Computed values

A nitrogen-for-oxygen substitution in ordered Mg0.5Zn0.5O in R-3m, No. 166 (1 in 14) was studied in PBEsol (remark: doubtful), where its largest local magnetic moment (spin contribution) equals 0.375 μB. Within rSCAN, a neutral P vacancy (next to 3 Al and 1 Ga) in Al7GaP4As4 in Pmm2 (32-atom cell) is found to have a largest local magnetic moment (spin contribution) of 0.145 μB. Within WC, a 2D slab of CoBr2 is found to have a largest local magnetic moment (spin contribution) of 2.472 μB. Within PBEsol, a 2D slab of CrBr3 is found to have a largest local magnetic moment (spin contribution) of 2.894 μB. Within PBE, a manganese-for-copper substitution in 2H delafossite CuGaO2 (1 in 8) (remark: doubtful) is found to have a largest local magnetic moment (spin contribution) of 3.298 μB. Within r2SCAN+rVV10, a 2D slab of NiClI in R3m, No. 160 (1 layer) is found to have a largest local magnetic moment (spin contribution) of 1.463 μB. V2RuIrO8 in P2/m, No. 10 was studied in LDA (remark: doubtful), where its largest local magnetic moment (spin contribution) equals 0.143 μB. Within r2SCAN, a neutral aluminum antisite on the arsenic site in ordered AlSb0.25As0.75 in P-43m, No. 215 (32-atom cell) is found to have a largest local magnetic moment (spin contribution) of 0.163 μB. Within r2SCAN, a neutral copper interstitial defect in ordered Hf0.25Zr0.25Ti0.5O2 in P2, No. 3 (36-atom cell) is found to have a largest local magnetic moment (spin contribution) of 0.144 μB. A nitrogen-for-oxygen substitution (next to 5 Mg and 1 Zn) in Mg5ZnO6 in C2/m, No. 12 (8.33% N) was studied in PBE (remark: doubtful), where its largest local magnetic moment (spin contribution) equals 0.419 μB. Within SCAN, KFeS2 in C2/c, No. 15 is found to have a largest local magnetic moment (spin contribution) of 3.299 μB. Experimentally, KFeS2 (C2/c) has an ordered moment of 2.43 μB (for Fe, moment 13 deg from chain axis). Within vdW-DF-cx, a neutral vacancy on the fluorine sublattice (site 2 of 3) in Na5LiF6 in P-3m1, No. 164 (36-atom cell) is found to have a largest local magnetic moment (spin contribution) of 0.142 μB. Within HSEsol, a neutral vacancy on the tellurium sublattice (6-fold site) in a sheet of ordered Sb2S1.5Se0.5Te (20-atom cell) (remark: doubtful) is found to have a largest local magnetic moment (spin contribution) of 0.079 μB. Within r2SCAN, PaBr4 in I41/amd is found to have a largest local magnetic moment (spin contribution) of 0.957 μB. A neutral vacancy on the oxygen sublattice in NbOI2 in P1, No. 1 (32-atom cell) was studied in LDA, where its largest local magnetic moment (spin contribution) equals 0.000 μB. A 2D slab of CrOBr in Pmmn, No. 59 (2 layers) was studied in r2SCAN+rVV10, where its largest local magnetic moment (spin contribution) equals 2.927 μB.